Relaxed structures from a DFT study of the aqueous equilibrium [Ga(H2O)6]³⁺ + C6H12NO4⁻ ⇌ [Ga(C6H12NO4)(H2O)2]²⁺ + 4 H2O; ligand, in any protonation state: bicinate

They can include metastable forms and fragments. Learned potentials proposed many of the starting structures.

A dissolved species (6 C, 1 Ga, 18 H, 1 N and 7 O atoms, charge +2, singlet), relaxed in B3LYP-D4 in a continuum of water:
33
pbc="F F F"
Ga 0.079 -0.8 -0.993
N -0.444 0.181 0.826
C 0.632 0.567 1.816
C 1.726 1.524 1.387
O 2.645 0.893 0.475
C -1.204 1.393 0.385
C -2.182 1.061 -0.722
O -1.418 0.392 -1.756
C -1.345 -0.793 1.519
C -1.779 -1.986 0.674
O -1.173 -2.157 -0.459
O -2.641 -2.749 1.106
H 1.094 -0.367 2.16
H 0.118 1.028 2.675
H 2.267 1.801 2.303
H 1.332 2.447 0.934
H -0.48 2.128 0.015
H -1.74 1.828 1.242
H -2.61 1.985 -1.133
H -2.996 0.402 -0.391
H -0.811 -1.222 2.378
H -2.235 -0.282 1.911
O 1.68 -1.754 -0.189
O 1.339 0.561 -1.733
O 0.217 -1.741 -2.76
H 3.496 1.359 0.493
H -1.999 -0.025 -2.416
H 2.38 -1.155 0.146
H 2.116 -2.401 -0.772
H 1.989 0.844 -1.019
H 0.905 1.362 -2.07
H -0.007 -2.688 -2.773
H 1.047 -1.635 -3.258

A dissolved species (6 C, 1 Ga, 16 H, 1 N and 6 O atoms, charge +2, singlet), relaxed in B3LYP-D4 in a continuum of water:
30
pbc="F F F"
Ga -1.007 0.382 -0.202
N 0.899 -0.368 0.159
C 1.608 0.688 0.937
C 0.705 1.211 2.04
O -0.575 1.534 1.426
C 1.501 -0.609 -1.185
C 0.494 -1.307 -2.083
O -0.745 -0.55 -1.999
C 0.718 -1.628 0.936
C -0.743 -1.975 1.221
O -1.645 -1.159 0.765
O -1.009 -2.992 1.857
H 1.861 1.497 0.24
H 2.539 0.292 1.37
H 1.128 2.123 2.479
H 0.533 0.467 2.83
H 2.412 -1.22 -1.097
H 1.771 0.367 -1.606
H 0.295 -2.339 -1.766
H 0.844 -1.301 -3.123
H 1.164 -2.474 0.396
H 1.241 -1.557 1.9
O -2.887 0.916 -0.495
O -0.418 2.018 -1.234
H -3.553 0.579 0.133
H -0.59 2.884 -0.826
H -1.273 1.642 2.095
H -1.496 -1.056 -2.355
H -0.691 2.074 -2.166
H -3.079 1.859 -0.648

A dissolved species (6 C, 1 Ga, 20 H, 1 N and 8 O atoms, charge +2, singlet), relaxed in B3LYP-D4 in a continuum of water:
36
pbc="F F F"
Ga -1.053 -0.938 0.087
N 0.82 0.124 0.444
C 0.934 1.598 0.152
C 0.022 2.585 0.856
O -1.325 2.505 0.355
C 1.948 -0.568 -0.291
C 2.158 -0.227 -1.759
O 1.001 -0.52 -2.561
C 1.004 -0.154 1.895
C 0.494 -1.536 2.295
O -0.457 -2.026 1.558
O 0.941 -2.101 3.29
H 1.967 1.892 0.396
H 0.794 1.727 -0.927
H 0.427 3.583 0.634
H 0.018 2.461 1.95
H 1.821 -1.65 -0.161
H 2.885 -0.289 0.215
H 2.437 0.827 -1.896
H 3.004 -0.846 -2.095
H 0.409 0.56 2.48
H 2.057 -0.039 2.188
O -2.76 -2.047 -0.128
O -0.339 -2.297 -1.241
O -2.138 0.26 1.293
O -1.501 0.244 -1.504
H 0.179 -1.868 -1.977
H -3.49 -1.622 -0.613
H -2.021 1.227 1.038
H -1.645 1.18 -1.253
H -1.799 3.325 0.566
H -0.743 0.246 -2.134
H -3.091 0.072 1.297
H 1.233 -0.467 -3.501
H -1.048 -2.826 -1.645
H -3.143 -2.398 0.695

A dissolved species (6 C, 1 Ga, 20 H, 1 N and 8 O atoms, charge +2, singlet), relaxed in B3LYP-D4 in a continuum of water:
36
pbc="F F F"
Ga 0.771 -0.551 2.464
N 0.171 -0.204 -1.491
C -1.207 -0.819 -1.501
C -2.308 0.133 -1.095
O -2.014 0.657 0.204
C 0.376 0.936 -2.464
C 0.21 2.281 -1.779
O 1.077 2.333 -0.638
C 1.214 -1.284 -1.551
C 1.489 -1.751 -0.125
O 1.473 -0.761 0.716
O 1.698 -2.928 0.155
H -1.388 -1.198 -2.515
H -1.172 -1.667 -0.806
H -2.423 0.96 -1.811
H -3.247 -0.442 -1.083
H 1.393 0.843 -2.859
H -0.338 0.826 -3.289
H 0.489 3.057 -2.508
H -0.829 2.46 -1.466
H 0.874 -2.103 -2.194
H 2.143 -0.859 -1.954
O 1.406 -0.231 4.137
O 0.728 1.445 1.952
O -1.141 -0.785 2.169
O 1.042 -2.57 2.763
H 0.052 1.989 2.389
H 0.28 -3.061 3.116
H 1.472 0.719 4.317
H -1.718 -0.695 2.947
H 1.267 3.261 -0.429
H -1.536 -0.23 1.414
H 1.297 -3 1.909
H -2.679 1.318 0.453
H 0.763 1.727 1.001
H 0.314 0.196 -0.549

A dissolved species with 12 outer waters (6 C, 1 Ga, 40 H, 1 N and 18 O atoms, charge +2, singlet), relaxed in B3LYP-D4 in a continuum of water:
66
pbc="F F F"
Ga 0.467 -0.675 0.397
N 2.385 -1.477 0.789
C 3.118 -0.372 1.46
C 2.254 0.216 2.567
O 0.934 0.46 2.039
C 2.924 -1.83 -0.552
C 1.848 -2.557 -1.352
O 0.603 -1.844 -1.226
C 2.214 -2.659 1.675
C 0.766 -2.877 2.105
O -0.132 -2.181 1.51
O 0.504 -3.704 2.991
H 3.332 0.391 0.702
H 4.072 -0.729 1.876
H 2.69 1.163 2.915
H 2.17 -0.47 3.423
H 3.824 -2.457 -0.459
H 3.197 -0.893 -1.053
H 1.694 -3.582 -0.984
H 2.135 -2.602 -2.41
H 2.537 -3.572 1.155
H 2.842 -2.565 2.571
O -1.389 -0.109 0.296
O 1.088 0.865 -0.678
H -2.036 -0.554 0.925
H 1.037 1.749 -0.212
H 0.24 0.376 2.776
H 0.198 -1.573 -2.133
H 0.669 1.026 -1.579
H -1.565 0.903 0.309
O -0.488 -1.175 -3.421
H -1.418 -1.138 -3.092
H -0.232 -0.225 -3.479
O 0.023 1.47 -3.005
H 0.531 2.207 -3.417
H -0.899 1.796 -2.872
O -0.803 0.201 3.939
H -1.574 0.766 3.772
H -1.161 -0.718 3.98
O -2.611 2.025 -2.425
H -2.922 1.09 -2.389
H -3.236 2.501 -2.993
O -4.318 -2.466 -0.503
H -3.973 -2.139 0.357
H -5.282 -2.398 -0.43
O 0.765 3.291 0.33
H 1.162 3.55 1.175
H 1.056 3.965 -0.343
O -1.851 2.407 0.214
H -0.963 2.831 0.25
H -2.145 2.465 -0.723
O -3.176 -1.317 1.812
H -3.804 -0.689 2.202
H -2.75 -1.773 2.58
O 1.517 3.585 -3.988
H 2.409 3.337 -4.281
H 1.13 4.056 -4.744
O -1.799 -2.392 3.941
H -2.205 -2.776 4.733
H -1.069 -3 3.677
O -2.822 -0.7 -2.037
H -3.489 -1.325 -1.671
H -2.248 -0.523 -1.261
O 1.545 5.013 -1.586
H 1.526 4.556 -2.458
H 0.952 5.774 -1.687

A dissolved species with 12 outer waters (6 C, 1 Ga, 42 H, 1 N and 19 O atoms, charge +2, singlet), relaxed in B3LYP-D4 in a continuum of water:
69
pbc="F F F"
Ga 0.112 -0.135 0.707
N -0.371 0.998 2.471
C 0.758 1.609 3.266
C 1.42 2.878 2.767
O 2.209 2.678 1.591
C -1.328 2.033 1.981
C -2.378 1.418 1.077
O -1.701 0.654 0.063
C -1.052 0.016 3.369
C -1.496 -1.265 2.676
O -0.916 -1.546 1.567
O -2.336 -2.005 3.205
H 1.509 0.821 3.406
H 0.35 1.864 4.257
H 2.077 3.211 3.586
H 0.687 3.679 2.589
H -0.759 2.772 1.406
H -1.809 2.542 2.831
H -2.965 2.218 0.604
H -3.069 0.761 1.626
H -0.336 -0.311 4.137
H -1.9 0.486 3.886
O 1.767 -0.925 1.442
O 1.099 1.273 -0.246
O 0.096 -1.243 -0.955
H 2.612 3.544 1.312
H -2.329 -0.08 -0.276
H 2.638 -0.433 1.367
H 1.895 -1.895 1.22
H 1.542 1.917 0.391
H 0.518 1.798 -0.89
H -0.079 -2.225 -0.786
H 0.919 -1.139 -1.499
O -1.85 -1.652 -3.038
H -1.118 -1.339 -2.471
H -1.822 -1.075 -3.843
O 3.274 5.033 0.889
H 4.221 4.976 0.682
H 2.871 5.413 0.092
O 0.662 1.156 -4.112
H 1.215 1.714 -4.68
H 1.288 0.595 -3.596
O -1.241 -4.324 -3.071
H -0.528 -4.51 -3.7
H -1.466 -3.37 -3.206
O -0.493 2.418 -1.945
H -1.249 1.877 -1.653
H -0.174 2.007 -2.784
O -0.475 -3.763 -0.508
H -1.329 -3.737 -0.018
H -0.694 -4.101 -1.412
O 2.194 -0.305 -2.318
H 3.082 -0.676 -2.433
H 2.259 0.351 -1.596
O -2.946 -3.454 0.808
H -2.802 -3.1 1.715
H -3.628 -4.138 0.891
O -3.336 -1.16 -0.767
H -3.245 -1.981 -0.23
H -2.968 -1.385 -1.653
O 1.905 -3.511 0.909
H 1.096 -3.715 0.386
H 2.647 -3.796 0.354
O 3.945 0.551 1.449
H 4.412 0.623 0.602
H 3.438 1.392 1.538
O -1.554 -0.046 -5.221
H -0.749 0.42 -4.893
H -2.227 0.645 -5.313
